With binary-encounter-Bethe (BEB) theory on Hartree-Fock orbitals with an ωB97M-V threshold, we obtain for gaseous GaFI2 (name: fluorodiiodogallium) (remark: not checked against measurements) an electron-impact ionization rate coefficient (Maxwellian electrons, kT = 2 eV) of 4.5e-16 m³/s, an electron-impact ionization rate coefficient (Maxwellian electrons, kT = 3 eV) of 3.7e-15 m³/s, an electron-impact ionization rate coefficient (Maxwellian electrons, kT = 5 eV) of 2.2e-14 m³/s and an electron-impact ionization rate coefficient (Maxwellian electrons, kT = 10 eV) of 1e-13 m³/s.

Calculations on the O-C pair (O_C–C_Si) in 4H-silicon carbide (4H polytype, charge 0, Cs symmetry, atom: the defect's C, with 3 C as neighbours) with PBEsol at r²SCAN's lattice yield a single-atom (Einstein) wavenumber (stiffest axis, with all other atoms held) of 800 cm-1.

Calculations on H diffusion toward the bulk at the Rh(111) surface (the most weakly bound atom of an adsorbed layer of 10.6 H atoms/nm² (6 per cell), with the others left on the surface, from its most stable site on the surface to that up to 2.15 Å deep, no tunneling) with BEEF-vdW + harmonic transition-state theory on rescaled rev-vdW-DF2 geometries and vibrations (remark: not checked against measurements) yield a log10 of the rate constant in s⁻¹ (200 °C) of 4.6, a log10 of the rate constant in s⁻¹ (300 °C) of 6.1 and a log10 of the rate constant in s⁻¹ (400 °C) of 7.1.

Calculations on the aqueous oxidation of the Si-Si bond of SiH(SiH3)2-SiH3 (a cluster model of silicon) by ClO⁻ (3 further explicit waters, etchant at 1 mol/L, one-step oxidation) with ωB97M-V/C-PCM//B3LYP-D4 (remark: this method missed its lab check) yield a Gibbs energy of the reactant complex relative to the separated reactants (25 °C) of 36.8 kJ/mol, a Gibbs energy of the transition state relative to the separated reactants (2 Si-O bonds form, Si-Si breaks and O-Cl breaks, 25 °C) of 57.0 kJ/mol and a Gibbs energy of the product complex relative to the separated reactants (25 °C) of -449.8 kJ/mol.

With B2GP-PLYP-D3(BJ)//ωB97X-D3(BJ), we obtain for the gas-phase dissociative ionization e⁻ + BMe3 → BMe2⁺ + CH3 + 2 e⁻ (remark: not checked against measurements) a thermochemical threshold energy at 0 K of 10.31 eV.

With rev-vdW-DF2, we obtain for MoF6 on O-terminated TiN(111), with a full O layer occupying the next N layer's sites (adsorbed as the whole molecule, 1.08 per square nanometre) (remark: an idealized termination; a bond of the surface opens) a shortest bond from adsorbate Mo to surface Ti of 2.54 Å.

With r²SCAN+rVV10, we obtain for Be/Sn co-substituted wurtzite GaN with cation-site fractions of 25% Be and 25% Sn (fully relaxed, single Ga24Be12Sn12N48 SQS) (remark: this method missed its lab check) an optical permittivity perpendicular to c of 5.92 and an optical permittivity along c of 6.07.

With LAK on r²SCAN geometries, we obtain for a Zn atom (neighbours O at 1.90, 1.94, 2.03 and 2.09 Å; nearest metal In at 2.92 Å; 4.38 Å from the defect) at an O vacancy holding one H (charge 0; as H on metal; the missing O was bonded to 2 In, 1 Ga and 1 Zn; nearest metals Zn at 1.6 Å, In at 2.1 Å, In at 2.7 Å, Ga at 3.2 Å and Zn at 3.5 Å) in InGaZnO4 in a low-density amorphous state at 5.53 g/cm³ (remark: not checked against measurements; a learned potential made the glass; the isotropic part lacks core polarization; this form is never the stable one in HSE06) an isotropic ⁶⁷Zn hyperfine coupling of 6.3 MHz, a principal ⁶⁷Zn hyperfine value (smallest in size) of 5.8 MHz, a principal ⁶⁷Zn hyperfine value (middle in size) of 5.9 MHz and a principal ⁶⁷Zn hyperfine value (largest in size) of 7.3 MHz.

Calculations on one Pt atom on free-standing pristine monolayer 1T-TiS2 (where it lands) with r²SCAN+rVV10 (remark: this method missed its lab check) yield a distance from the sheet's mid-plane of 1.91 Å.

With rev-vdW-DF2, we obtain for Ni in place of one Si atom 2.5 Å below the Ni/Si-terminated NiSi(111) surface (axis convention b < a < c) (remark: a whole plane shifted sideways, so it may depend on the slab's size; metastable, as a structure with a displaced host atom lies lower) a height of Ni above the clean surface's top atoms of -2.23 Å, a displacement of Ni from the lattice site of 0.26 Å, a distance from Ni to the nearest Si of 2.41 Å, a distance from Ni to the nearest Ni of 2.46 Å, a Bader charge of Ni of -0.11 e and a largest displacement of a host atom of 0.70 Å.

With r²SCAN, we obtain for an In atom (neighbours O at 2.03, 2.05, 2.13 and 2.17 Å; nearest metal Ga at 3.29 Å; 4.56 Å from the defect) at an O vacancy holding two H (charge +1; as H2; the missing O was bonded to 3 Ga; nearest metals Ga at 1.8 Å, Ga at 2.2 Å, Ga at 2.3 Å, Ga at 3.3 Å and In at 3.4 Å) in amorphous indium gallium oxide with an atomic In:Ga ratio of 1:1 (remark: not checked against measurements; a learned potential made the glass; it may ionize in a larger cell; this method's Ga and In couplings were 30 to 70% too small in two measured radicals; the isotropic part lacks core polarization; this form is never the stable one in HSE06) an isotropic ¹¹⁵In hyperfine coupling of 83.4 MHz, a principal ¹¹⁵In hyperfine value (smallest in size) of 82.8 MHz, a principal ¹¹⁵In hyperfine value (middle in size) of 82.9 MHz and a principal ¹¹⁵In hyperfine value (largest in size) of 84.5 MHz.

With r²SCAN-D4//ωB97X-D3(BJ), we obtain for the O⁻ + MoH2⁺ (rearranged) ion-pair channel of gas-phase Mo(O)H2 under electron impact (remark: not checked against measurements) a thermochemical threshold energy at 0 K of 12.28 eV.

With rev-vdW-DF2//r²SCAN+rVV10, we obtain for the reaction PH2* + H* → PH* + H2(g) (elimination from an adsorbed fragment; the group's H leaves with the other site's H) at the two atoms of one dimer (Ge-PH2 and Ge-H) on otherwise H-passivated Si(001)-2×1 surface (periodic surface cell, 2.36 nm²) (remark: not checked against measurements; its electronic state is in doubt; the path's product lies well above the lowest) a reaction energy (to the separated products) of 1.99 eV and a desorption energy of the gaseous product of 0.06 eV.

With LDA on r²SCAN geometries, we obtain for 1/3[-12-10](10-10) slip in hexagonal beryllia (P63mc) (interplanar spacing 1.55 Å at the slip plane) (remark: not checked against measurements) a unstable stacking fault energy (relaxed only along the normal) of 2733 mJ/m².

With r²SCAN on HSE06 geometries, we obtain for the O-Au pair (O_i–Au_Si) in silicon (charge 0, spin 1/2, about Cs symmetry, nucleus: Si with 1 O at 1.62 Å, 2 Si at 2.33 Å and 1 Au at 2.42 Å, 3.99 Å from the atom with the most spin) a net spin on the atom (in its Voronoi cell) of 0.009 electrons.

Calculations on an isolated pair of neutral P and La atoms (lowest electronic state found, spin-unrestricted) with scalar-relativistic ωB97M-V (remark: unlike r2SCAN's) yield a net number of unpaired spins (0.3 Å apart) of 2 and a net number of unpaired spins (1.4 Å apart) of 0.00.